Simulation summary

CaHgSn (10-10) (P6_3mc, No. 186), film thickness 4.2 Å / HSE / work function: 3.56 eV
half-Heusler HfRhAs (110) (F-43m, No. 216), film thickness 8.5 Å / GAM / work function: 3.83 eV
MgNi (10-10) (P6_3/mmc, No. 194), film thickness 12.9 Å / MGGAC / work function: 4.01 eV
MnNi4Ge (100) (C2/m, No. 12), film thickness 15.0 Å / HSEsol / work function: 3.99 eV
Rh3Co7 (110) (Amm2, No. 38), film thickness 5.8 Å / r²SCAN / work function: 4.50 eV
Ta2V2CN3 (11-20) (P3m1, No. 156), film thickness 4.7 Å / GGA-PBEsol / work function: 3.97 eV
Ag3Al (11-20) (R-3m, No. 166), film thickness 7.2 Å / r2SCAN+rVV10 / work function: 4.32 eV
CuTeSe (001) (P2_13, No. 198), film thickness 12.6 Å / LDA / work function: 5.06 eV
Hf2ZrCoCu2Al3 (010) (Amm2, No. 38), film thickness 22.3 Å / r²SCAN / work function: 3.53 eV
ZrTi2WN2 (Amm2), (010) surface, 6.9 Å film / GGA-PBEsol / work function: 3.73 eV
Sc4TiN5 (110) (I4/mmm, No. 139), film thickness 8.8 Å / HSEsol (remark: doubtful) / work function: 2.41 eV
ScTiIrNi (110) (F-43m, No. 216), film thickness 8.8 Å / rMS-RPBEl / work function: 3.66 eV